PBEsol run on Al3Ti2Zr2 [No. 65] finished: density of states within about 0.4 eV of the Fermi energy = 0.675 states/eV per atom
r2SCAN+rVV10 run on CrSnInF6 [No. 143], two-dimensional (2D) nanosheet, 2 layers (remark: doubtful) finished: ionization energy = 7.86 eV
optB86b-vdW run on YLi2RbCl6 [No. 148], (11-20) surface plane, 13.0 Å film finished: ionization energy = 7.31 eV
r2SCAN+D3(BJ) run on BiAt [No. 12], P at the Bi position (PBi) (5-fold site), 1 in 12 finished: substitutional energy = 1.50 eV
HSE06 run on IrSrSi [No. 129], (100) surface plane, 10.2 Å film (remark: doubtful: it includes the strain energy of another functional's geometry) finished: γ_surf = 1.20 J m⁻²
r2SCAN run on MgSc3Au2 [Pmc21], neutral Au vacancy (next to 4 Mg and 5 Sc), 24-atom cell, from the pure elements finished: energy of formation = 2.65 eV
PBEsol run on Al4GaAu3La2 [No. 21], Y at the La position (YLa), 1 in 6 finished: substitutional energy = 0.27 eV
PBEsol run on Zr2N2Te [No. 194], (11-20) surface plane, 3.7 Å film finished: EA = 4.65 eV